Simulation summary

silicon (Fd-3m, no. 227), ordered alloy with Be on 1 of 16 Si sites, neutral Si15Be supercell, space group F-43m, uniaxial tension along [111], all other stress components relaxed by r2SCAN -> true tensile stress at 1% strain 1.44 GPa, true tensile stress at 2.5% strain 3.21 GPa, true tensile stress at 5% strain 6.24 GPa, true tensile stress at 7.5% strain 9.87 GPa, true tensile stress at 10% strain 13.5 GPa, true tensile stress at 12.5% strain 16.6 GPa
AlN (P63mc), wurtzite structure, under a constant hydrostatic pressure of 8 GPa, in tension along [2-1-10], other stresses relaxed, stress and strain counted from the hydrostatic state by r2SCAN -> true tensile stress at 13.8% strain 32.4 GPa, true tensile stress at 14.4% strain 32.6 GPa, true tensile stress at 14.7% strain 32.4 GPa
gallium arsenide (F-43m, no. 216), ordered alloy with Ge on 1 of 8 Ga sites, neutral Ga7GeAs8 supercell, space group F-43m, uniaxial tension along [111], all other stress components relaxed by PBEsol -> true tensile stress at 15% strain 11.3 GPa, true tensile stress at 17.5% strain 11.7 GPa, true tensile stress at 20% strain 11.3 GPa